First-principles data

Ba5Ta4O15 [P-3m1, no. 164], substitutional scandium on the barium site (ScBa) (site 1 of 3), 1/5 substitution | DFT (r2SCAN) | a: 5.754 angstrom | c-axis length: 11.71 angstrom | relative change in volume per atom: -2.095 %
RbAuI4O12 [P1, no. 1] | hybrid DFT (HSE06) | a: 5.774 angstrom | b: 7.468 angstrom | c-axis length: 8.393 angstrom